Simulation summary

ruthenium monosilicide [Pm-3m, cubic], anti-site disordering, degree of long-range order η = 0.75, 1 for perfect order, 0 for a random alloy, no lattice vibrations, isotropic average by LDA + Kubo-Greenwood on PBEsol geometries (remark: not checked against measurements; the true value may be far higher, owing to localization; the lattice partly rebuilt itself on relaxing; a cell changed shape, which a film might not allow; not fully relaxed) → ρ0 270 μΩ-cm
clean tungsten (110) surface, MoCl5 adsorbed on a full inhibitor layer of dichlorodimethylsilane (bound by SiMe2Cl2 → SiC2H6* + 2 Cl*; 2.0 per nm²), slab cell with a surface area of 1.48 nm² by rev-vdW-DF2//r2SCAN+rVV10 (remark: not checked against measurements; the inhibitors move aside, over an unknown barrier) → energy of molecular adsorption, with negative values meaning bound -2.16 eV
La+W co-substituted HfO2 with the tetragonal P42/nmc structure (cation-site fractions: 12.5% La, 6.25% W), fully relaxed, single Hf26La4W2O64 SQS by r2SCAN+rVV10 (remark: this method missed its lab check; the tetragonal cell is distorted, and is tetragonal only on average) → orientationally averaged static dielectric constant, clamped cell 34.4, smallest principal value of εr^S (static) 23.3, intermediate principal low-frequency dielectric constant at constant strain, ionic plus electronic 34.6, largest principal low-frequency dielectric constant, clamped (fixed strain) 45.3
amorphous HfO2 with 6.7 OH per nm², (cyclopentadienyl)tris(dimethylamido)hafnium adsorbed on a full inhibitor layer of HCOOH (bound by HCOOH + OH* → CHO2* + H2O; 6.7 per nm²), 1.19 nm² cell by transition-state theory on ωB97M-V//r2SCAN+rVV10 (remark: not checked against measurements; one patch of a glass that a learned potential made; with estimated vibrations) → Arrhenius Ea for molecular desorption at 250 °C 1.06 eV, log10 of the molecular desorption rate constant in s⁻¹ at 150 °C 6.4, log10 of the molecular desorption rate constant in s⁻¹ at 250 °C 8.9, log10 of the molecular desorption rate constant in s⁻¹ at 350 °C 10.5
gaseous MoOCl3, 10 Pa in 100 Pa of N2 by unimolecular rate theory on ωB97M-V//PBE0-D3(BJ) (remark: this method missed its lab check on main-group rates; faster routes may be missing) → log k upper limit (base 10, k in s⁻¹) for total one-step unimolecular decomposition at 100 °C -28.1, log k upper limit (base 10, k in s⁻¹) for total one-step unimolecular decomposition at 200 °C -18.7, log k upper limit (base 10, k in s⁻¹) for total one-step unimolecular decomposition at 300 °C -13.0, log k upper limit (base 10, k in s⁻¹) for total one-step unimolecular decomposition at 400 °C -9.1, conservative (lower-bound) decomposition temperature, total one-step unimolecular rate of 0.01 s⁻¹ 745 °C
gas-phase reaction MoF6 + Si(NH2)(OSiH3)3 → Mo(NH2)F5 + SiF(OSiH3)3, second reactant: a molecular model of an amino group on oxide; surface modeled: silicon oxynitride by PW6B95-D3(BJ)//ωB97X-D3(BJ) (remark: not checked against measurements) → ΔH of reaction at 298 K -63.0 kJ/mol
gaseous Ni(NH3), name: amminenickel by ωB97M-V//ωB97X-D3(BJ) (remark: a ground state's spin is unsure; spin-contaminated) → ground-state multiplicity 1
gaseous GeF4(thf), name: tetrafluoro(tetrahydrofuran)germanium by ωB97X-D3(BJ) → distance from central Ge to ligand F 1.727 Å, Ge–O interatomic distance 2.090 Å, smallest ∠(F–Ge–F) 97 deg, largest F–Ge–F bond angle 121 deg, minimum bond angle θ(F–Ge–O) 82 deg, max. bond angle F-Ge-O 179 deg
amorphous SiO2 with 4.1×10¹⁴ OH/cm², reaction O-H* + RuO4 → O-RuO3(OH)* at a full inhibitor layer of 2,2,6,6-tetramethyl-3,5-heptanedione (enol) (bound by Hthd + OH* → C11H19O2* + H2O; 1.4 per nm²), less one molecule per cell,, slab cell with a surface area of 1.45 nm² by HSE06-D3(BJ)//r2SCAN+rVV10 (remark: not checked against measurements; its electronic state is in doubt; one patch of a glass that a learned potential made; the slab has a lower form) → ΔETS (vs. separated reactants) 0.88 eV, Ea from the adsorbed state 1.48 eV, ΔETS = ETS(with inhibitor) − ETS(without inhibitor), best site on each surface 0.08 eV, reaction energy before product desorption, relative to the separated reactants 0.70 eV
amorphous Si2N2O (1.7 NH2/nm², 3.4 OH/nm², 3.4 NH/nm²), reaction Mo(CO)6 → Mo(CO)5* + CO, in-plane cell area 1.18 nm², pressure of the gas 10 Pa by transition-state theory on ωB97M-V//r2SCAN+rVV10 (remark: r2SCAN+rVV10 missed its lab check on sticking probabilities; its edge-sharing tetrahedra may be unusually reactive; one patch of a glass that a learned potential made; the slab has a lower form) → log10 of the net rate per site in s⁻¹ at 150 °C, ignoring competing reactions -7.2, log10 of the net rate per site in s⁻¹ at 250 °C, ignoring competing reactions -5.8, log10 of the net rate per site in s⁻¹ at 350 °C, ignoring competing reactions -4.8, log10 of the net rate per site in s⁻¹ at 450 °C, ignoring competing reactions -4.1
IrAl(110) slab with Al/Ir termination and a CN adsorbate layer, lateral cell area: 1.02 nm² by r2SCAN+rVV10//rev-vdW-DF2 (remark: not checked against measurements) → ΔEf per adsorbate at θ = 7.8 nm⁻² (ref. CH4(g), NH3(g), H2(g)) 2.59 eV, ΔEf per adsorbate at θ = 11.7 nm⁻² (ref. CH4(g), NH3(g), H2(g)) 3.22 eV
β-gallium oxide, Li dopant on a Ga site (LiGa), most favourable atomic arrangement for each defect charge by HSEsol (remark: the supercell may bias an open shell's anisotropy; not checked against measurements) → slope of the defect formation energy versus biaxial strain in the (001) plane (tensile positive) for charge state 0 -73 meV/%, strain derivative of the defect formation energy under uniaxial tension along [100], charge state 0 -47 meV/%
oxidation of the Ge–H bond in the Ge cluster model GeH(GeH3)2-H by HOCl in aqueous solution, 3 extra explicit waters, c(etchant) = 1 mol/L, oxidation in one step by LC-ωPBE-D3(BJ)/SMD//B3LYP-D4 (remark: this method missed its lab check) → ΔGRC relative to isolated reactants (T = 25 °C) 26.2 kJ/mol, Gibbs energy of the transition state relative to the separated reactants (Ge-O forms, H-O forms, Ge-H breaks and O-Cl breaks, 25 °C) 146.9 kJ/mol, relative free energy of the product complex (PC) at 25 °C, with the sum of the isolated reactants set to zero -304.3 kJ/mol
Σ3 (55-1)/(117)[1-10] asymmetric tilt grain boundary in rock-salt HfN by r²SCAN → minimum Hf–Hf separation 3.06 Å, min. Hf-N interatomic distance, d_min 2.10 Å, minimum N–N separation 2.79 Å
reaction of adsorbed NH3 with adsorbed Cl to give adsorbed NH2 and adsorbed HCl on Mo(110) pre-covered with 5.3 Cl atoms per nm², lateral cell area: 1.12 nm² by RPBE//rev-vdW-DF2 (remark: an adsorbed state may be short-lived) → reverse activation energy relative to the separately adsorbed products 0.22 eV
Pt_Te defect in a free-standing 2H-MoTe2 monolayer by HSE06 (remark: a hybrid suits the metal reservoir poorly; not checked against measurements) → formation energy when neutral (from fcc Pt and solid Te) 2.20 eV
diamond cubic silicon [Fd-3m, cubic], Se–Zn complex (SeSi–ZnSi), charge 0, atom: Zn with 3 Si at 2.33 Å and 1 Se at 2.63 Å, part of the defect by r2SCAN ΔSCF (remark: such values missed their lab check, which had only other elements; one k-point can split like atoms by about 0.3 eV) → Zn 2p core-level binding energy shift relative to substitutional Zn on the Si site in charge state -2 1.02 eV, initial-state contribution to the Zn 2p core-level shift relative to substitutional Zn on the Si site in charge state -2 0.68 eV, core-hole screening contribution to the Zn 2p binding-energy shift with respect to substitutional Zn_Si with charge -2 0.34 eV
gaseous C2F5Cl, name: chloropentafluoroethane by ωB97X-D3(BJ) → C-F bond distance 1.333 Å, C–C interatomic distance 1.555 Å, C-Cl bond distance 1.750 Å
single sulfur vacancy in a freestanding 2H-WS2 monolayer at a biaxial tensile strain of 2% by r2SCAN+rVV10 (remark: not checked against measurements) → neutral-defect formation energy with μ_S from α-S 3.44 eV, E_f (q = 0, W-rich) 2.19 eV, E_f (q = 0, S-rich) 3.44 eV
Si vacancy on the Si-terminated C49-HfSi2(021) surface, top atoms rearranged into the most stable geometry found in the bulk-terminated surface cell by PBEsol (remark: not checked against measurements) → effective energy of formation at 300 °C with respect to the bulk stoichiometric crystal 0.82 eV
ZnO [P63mc], wurtzite structure, in shear on (10-11) along [-12-10], other stresses relaxed by r²SCAN (remark: this method missed its lab check) → ideal shear strength (first maximum of the true stress) 7.99 GPa, theoretical shear strength normalised by the shear modulus 0.197
CH3CH2CH2CH(a) → CH3CH2CH2C(a) + H(a) on the Si-terminated (111) face of TiSi2, Strukturbericht C54 by rev-vdW-DF2 (remark: not checked against measurements) → energy change of the surface reaction, each species adsorbed on its own 0.08 eV
Ca2Pt2Cd [Immm, orthorhombic], relaxed using the r2SCAN functional, a the shortest axis and c the longest by HSE06 → average Fermi velocity 9.04 ×10⁵ m/s
YF3(010), reaction Y* + F* + SiCl4(g) → YCl* + SiFCl3(g) at a top Y atom (originally bonded to 8 F), 1.66 nm² cell by HSE06-D3(BJ)//r2SCAN+rVV10 (remark: not checked against measurements) → reaction energy for uptake of the ligand -0.43 eV
interstitial H near the interface of HfO2/SiO2 on Si0.75Ge0.25(001) strained to Si, 0.4 Å into the Si0.75Ge0.25 from interface 4, the lower (001) face of Si0.75Ge0.25 against SiO2, bonded to 2 Si at charge +1, bonded to 1 Si at charge -1 by HSE06 (remark: one site in one model) → net spin moment, q = 0 1 Bohr magnetons, nearest-neighbor distance of the H atom, to Si, charge state 0 1.482 Å, IAO charge on the hydrogen atom (q = 0) -0.14 e, Hirshfeld spin moment of the Si atom carrying the most spin, charge state 0 0.43 Bohr magnetons
aqueous [Zn(C2H3N3)2(H2O)4]²⁺, octahedral, singlet, ligand bound by 2 ring N, protonated at ring N ×2; ligand, in any protonation state: 1,2,4-triazole by B3LYP-D4/C-PCM with no outer waters → highest normal-mode frequency (harmonic) 3829 cm^-1
gas-phase reaction Sr(Me-amd)2 + H2O → Sr(OH)(Me-amd) + HMe-amd, Me-amd: N,N'-dimethylacetamidinato by PBE0-D3(BJ) → magnitude of the imaginary frequency at the transition state 539 cm^-1, length of the O-H bond being cleaved at the first-order saddle point 1.167 Å, length of the Sr-N bond being cleaved at the first-order saddle point 2.904 Å, transition-state N-H bond length (bond being formed) 1.324 Å, transition-state Sr-O bond length (bond being formed) 2.388 Å
WCl6 adsorbed on the clean Ir(111) surface, undissociated, 0.98 molecules/nm² by r2SCAN+rVV10 (remark: at best metastable, as a reacted form is lower in r2SCAN+rVV10) → shortest bond from adsorbate Cl to surface Ir 2.35 Å, shortest bond from adsorbate W to surface Ir 2.33 Å, largest change in W-Cl bond length on adsorption 0.309 Å
Ga (single atom) / free-standing pristine 1L 1H-MoS2, at its adsorption site by r2SCAN+rVV10 → Bader partial charge of gallium 0.68 e, shortest gallium–sulfur distance 2.65 Å
a-InZnO (In:Zn = 5:1), In atom (bonded to 5 O; 3.73 Å from the defect) at an O vacancy holding one H (charge +1; as H on metal; the missing O was bonded to 1 In and 2 Zn; nearest metals In at 1.8 Å, Zn at 2.1 Å, Zn at 2.7 Å, In at 3.6 Å and In at 3.6 Å) by r²SCAN (remark: not checked against measurements; a learned potential made the glass; without the cell's charged background, about 0.2 eV higher per unit of positive charge; with the core hole its sign may differ) → initial-state In 1s binding energy relative to the average for indium in the defect-free film 0.23 eV, change in the atom's initial-state In 1s binding energy on introducing the defect -0.14 eV
a rearranged form of amorphous Al2O3 with F, after replacing 2.7 O per nm² by 2 F each, 1.11 nm² cell by RPBE//r2SCAN+rVV10 (remark: one patch of a glass that a learned potential made) → surface-modification-induced change in vacuum level relative to the electrostatic potential at the slab center 0.25 eV
Ag4 cluster adsorbed on graphene, lowest-energy 3D or upright configuration by r2SCAN+rVV10 → min. d(Ag–Ag), intracluster 2.58 Å, distance to the nearest surface C atom 2.42 Å, Q_Bader of the cluster 0.03 e, Hirshfeld-partitioned net spin moment on the supported cluster 0.0 Bohr magnetons, adhesion energy from a single-point free-cluster reference at the supported geometry (positive if bound) 0.85 eV